DFT results

r²SCAN+D3(BJ) run on 1T-hafnium(IV) selenide (space group P-3m1), at 4 GPa finished: a-axis lattice constant = 3.683 Å, c-axis length = 5.873 Å, crystal density = 8.096 g/cm^3, average nearest-neighbour interatomic distance = 2.641 Å, shortest Se–neighbor distance in the first coordination shell = 2.641 Å, maximum first-shell Se–neighbour separation r_max = 2.641 Å [measured: HfSe2 (CdI2 type, P-3m1) at ambient pressure: a = 3.748 Å; HfSe2 (P-3m1) at ambient pressure: density = 7.46 g/cm³]
PBEsol run on hexagonal zirconium beryllium silicide ZrBeSi (space group P63/mmc), +0.75% biaxial strain in the (10-10) plane finished: volume = 14.4 Å3/atom
revPBE run on rosiaite-type calcium metaantimonate finished: calculated smallest direct gap = 3.355 eV
HSE06@PBE run on rhombohedral InSbSe2Te (space group R3m), +2% biaxial strain in the (0001) plane (remark: doubtful: the step to a band edge, which was taken from another method's bands, may not hold here) finished: calculated smallest direct gap = 0.390 eV
PBEsol run on Hf2Zr2TiN5 (space group R-3m), -1% biaxial strain in the (0001) plane finished: mean density of states in a window of roughly ±0.2 eV centred on EF = 0.355 states/eV per atom, E_strain = 3.634 meV/atom, mean biaxial stress (tension positive) = -5.095 GPa
PBE run on cubic Au3Cd intermetallic (space group Pm-3m) finished: lowest optical-branch frequency at the BZ center (negative for an imaginary mode) = 64.62 cm⁻¹
PBEsol run on cubic yttrium(III) fluoride (YF3) (space group Pm-3m), started as R32 finished: calculated smallest direct gap = 7.763 eV
r²SCAN run on tetragonal CrMn3Zn4 intermetallic (space group P4/mmm) (remark: not the ground state) finished: maximum atom-resolved spin moment = 3.577 μB